Task: estimate the r2SCAN+rVV10//rev-vdW-DF2 result for the reaction SiF3CH3* → CH3* + SiF3* on Ir(111) (remark: not checked against measurements).
Answer: ΔE_rxn (species adsorbed separately) -0.91 eV

Q: What does PBEsol (partly with r2SCAN force constants) + T-matrix and Boltzmann transport give for a Cu substitutional on Ga (Cu_Ga) in monoclinic Ga2O3 (octahedral Ga site, neutral, 2 unpaired electrons, 1e20 defects/cm³, averaged over directions) (remark: the same calculation in r2SCAN missed its lab check; leaves out scattering by the defect's spin or reorientation)?
A: The lattice thermal conductivity (T = 300 K, boundary mean free path Λb = 20 nm) is 5.65 W/m-K, the lattice thermal conductivity (T = 300 K, boundary mean free path Λb = 100 nm) is 9.19 W/m-K and the lattice thermal conductivity (T = 300 K, boundary mean free path Λb = 1000 nm) is 13.8 W/m-K.

Q: What does transition-state theory on r2SCAN+rVV10 give for the etch step (*O)2SiF2 + HF(g) + HF(g) → (*O)SiF3 + *OH + HF(g) (HF breaking the Si-O back bond, with a second HF as the proton's relay; once the site has reacted with 1 HF) on low-cristobalite SiO2(101) surface with 4.9 F per 100 Å² (1.63 nm² cell) (remark: this method missed its lab check on barriers)?
A: The log10 of the rate constant in s⁻¹ for reaction from the adsorbed state at 25 °C is -1.7, the log10 of the rate constant in s⁻¹ for reaction from the adsorbed state at 250 °C is 3.2 and the log10 of the rate constant in s⁻¹ for reaction from the adsorbed state at 600 °C is 5.8.

Q: What does harmonic transition-state theory on optB88-vdW//rev-vdW-DF2 give for the reaction AlBr2Cl* → AlBr2* + Cl* on Al-terminated Al3Ti(110) (remark: the same calculation in rev-vdW-DF2 missed its lab check on barriers)?
A: The base-10 logarithm of the forward reaction rate constant in s⁻¹ at 200 °C is 10.6, the base-10 logarithm of the forward reaction rate constant in s⁻¹ at 300 °C is 11.0, the base-10 logarithm of the forward reaction rate constant in s⁻¹ at 400 °C is 11.3, the 300 °C reverse rate constant per site at unit coverages, log10(k/s⁻¹) is 11.9 and the common logarithm of the reaction probability per molecule striking the surface from the gas at 300 °C is 0.0.

Q: What does rev-vdW-DF2 give for CHCCHCHCCHC/Ru(10-11)?
A: The d_min(C–Ru), adsorbate C to surface Ru is 2.07 Å and the longest C–C bond in the adsorbed species is 1.46 Å.

Q: What does r2SCAN+rVV10//rev-vdW-DF2 give for H adlayer on the Mo(321) surface (1.11 nm² cell)?
A: The ΔEf per adsorbate at 0.9 nm^-2 vs. H2(g), mean is -0.90 eV, the ΔEf per adsorbate at 2.7 nm^-2 vs. H2(g), mean is -0.87 eV, the ΔEf per adsorbate at 5.4 nm^-2 vs. H2(g), mean is -0.86 eV, the ΔEf per adsorbate at 8.1 nm^-2 vs. H2(g), mean is -0.86 eV, the ΔEf per adsorbate at 10.8 nm^-2 vs. H2(g), mean is -0.84 eV and the ΔEf per adsorbate at 13.5 nm^-2 vs. H2(g), mean is -0.78 eV.

Task: estimate the RPBE//r2SCAN+rVV10 result for the reaction Sr* + F* + Hacnac(g) → Sr(acnac)* + HF(g) (acnac = 4-iminopent-2-en-2-olate) at a top Sr atom (originally bonded to 7 F) on SrF2(111) (1.29 nm² cell) (remark: not checked against measurements).
Answer: reaction energy of the ligand's uptake 1.47 eV

Q: What does r2SCAN give for K on C's site in 3C-SiC [F-43m] (remark: the spin is unsure)?
A: The local magnetic moment on the K atom in charge state 0, within its PAW sphere is 0.02 μ_B.

Task: estimate the PBE0-D3(BJ)//ωB97X-D3(BJ) result for the gas-phase dissociative ionization e⁻ + Zr(MeCp)2Me(OMe) → Zr(MeCp)Me(OMe) + MeCp⁺ + 2 e⁻ (remark: not checked against measurements; a ground state's spin is unsure).
Answer: thermochemical reaction threshold ΔE(0 K) 11.70 eV

Task: estimate the ωB97M-V//ωB97X-D3(BJ) result for the gas-phase dissociative ionization e⁻ + MoCp2(NH2) → MoCp2 + NH2⁺ + 2 e⁻ (remark: not checked against measurements).
Answer: thermochemical reaction threshold ΔE(0 K) 13.44 eV

Q: What does r2SCAN give for asymmetric CSL boundary of fcc Cu with an N interstitial, Σ75, 52.2°, (3 -4 0)/(2 -11 10) (site ranked 47 of 90 from the most stable by a learned potential, 1.04 solute atoms per nm²) (remark: not checked against measurements; may depend on the cell's size)?
A: The energy of segregation from the most favorable bulk Cu site (negative for exothermic segregation) is -0.41 eV.

Q: What does r2SCAN give for In2O3 (Ia-3) doped with chlorine to 9.5×10²⁰ cm⁻³ (2.08% of the oxygen sites) (periodic array of neutral dopants, at the undoped r2SCAN lattice, no spin-orbit coupling) (remark: not checked against measurements)?
A: The impurity scattering potential for electrons (rms matrix element times cell volume) at q = 0.62 Å⁻¹ and 1.21 eV from the conduction band edge is 16 eV Å³.

Q: What does HSE06 on r2SCAN+rVV10 geometries give for Hf-doped layered hexagonal GaN with charge-compensating cation vacancies (Hf on 18.8%, vacancies on 6.25% of cation sites), layers held flat (stress-free, one quasi-random Ga36Hf9N48 cell) (remark: this method missed its lab check)?
A: The calculated bandgap (counting any defect levels) is 2.68 eV.

Q: What does rev-vdW-DF2 give for Mg in place of one Si atom in the top plane of the Co/Si-terminated CoSi(100) surface (remark: this method missed its lab check on pure metals; the clean slab may be magnetic)?
A: The Mg-for-Si substitution energy vs. solid magnesium and silicon is 0.71 eV.

Task: estimate the PBEsol result for an O interstitial (O_i) in ZB AsGa (in the lowest form on its migration path) (remark: the same calculation in r2SCAN missed its lab check).
Answer: Ω_rel at q = 0 12.7 Å3

Q: What does r2SCAN-D4//ωB97X-D3(BJ) give for the reaction POCl3(g) + e⁻ → POCl2⁺(g) + Cl(g) + 2e⁻ (remark: not checked against measurements)?
A: The thermochemical reaction threshold ΔE(0 K) is 12.54 eV.

Q: What does r2SCAN give for the complex formed by a Fe substitutional on Ga and a S substitutional on N (Fe_Ga–S_N) in wurtzite GaN (charge +1, C3v symmetry, local vibrational mode: the 2nd highest of 2, 2-fold degenerate, in a phonon gap) (remark: its lab check passed, but had no case like this)?
A: The vibrational frequency in the harmonic approximation is 396 1/cm and the harmonic vibrational wavenumber after ³²S → ³⁴S isotopic substitution at the S atom of the defect is 387 1/cm.

Q: What does HSE06 give for an Al2O3/SiO2/Si(001) stack (interface 1, the upper (001) face of Si against SiO2) (remark: one small model of the interface; this method missed its lab check)?
A: The ΔEV = EV(Si) − EV(a-SiO2) is 3.81 eV and the conduction band edge offset between Si and amorphous SiO2 (positive when the Si edge is lower) is 2.54 eV.

Task: estimate the HSE06-D3(BJ)//r2SCAN+rVV10 with a CCSD(T) cluster correction result for the etch step (*O)(*Si)(*SiH)SiF + HF(g) + H2O(g) → (*Si)(*SiH)SiF2···*OH + H2O(g) (HF adding across the Si-O back bond, with H2O as the proton's relay; O inserted in one of its back bonds) on Si(100)-(2×1), with one H on each dimer atom (1.18 nm² cell) (remark: r2SCAN+rVV10 missed its lab check on barriers).
Answer: reaction barrier measured from the adsorbed initial state 0.90 eV, E(TS) − E(separated reactants) 0.14 eV and activation energy of the reverse reaction starting from the adsorbed products 0.24 eV

Q: What does CCSD(T)//ωB97X-D3(BJ) give for the gas-phase ion-pair formation e⁻ + CHFBr2 → CHBr2⁺ + F⁻ + e⁻ (remark: not checked against measurements)?
A: The thermochemical reaction threshold ΔE(0 K) is 9.30 eV.

Task: estimate the HSE06 on r2SCAN geometries result for a Ga atom (bonded to 4 O at 1.82 to 1.86 Å) in InGaZnO4 in a low-density amorphous state at 5.53 g/cm³ (defect-free, quenched sample 6) (remark: such values missed their lab check; a learned potential made the glass).
Answer: ⁷¹Ga NMR quadrupolar coupling parameter C_Q 11.6 MHz

Task: estimate the r2SCAN+rVV10 result for the band of the bend of OH bonded to Mo and Zn (the lower in wavenumber of 2 such; one mode per cell) at the reacting site after the step O-H* + MoO2Cl2 → O-MoO2Cl* + HCl on hydroxylated wz-ZnO(0001) with 5.6 OH per nm² in bridging positions (1.1 nm² cell) (remark: not checked against measurements; the slab has an unscreened polarization field; the product may have lower forms).
Answer: IR intensity per cell from the dynamic dipole normal to the surface 20 km/mol

Q: What does r2SCAN+rVV10 on rescaled rev-vdW-DF2 geometries give for Ag in place of one Al atom 4.1 Å below the Al/Co-terminated CoAl(110) surface (remark: the same calculation in rev-vdW-DF2 missed its lab check on pure metals; the slab may have a lower magnetic state)?
A: The Ag-for-Al substitution energy vs. solid silver and aluminum is 3.30 eV.

Q: What does CCSD(T)//ωB97X-D3(BJ) give for the reaction V(NH2)2(g) + e⁻ → V(NH2)⁺(g) + NH2(g) + 2e⁻ (remark: not checked against measurements)?
A: The thermochemical reaction threshold ΔE(0 K) is 10.46 eV.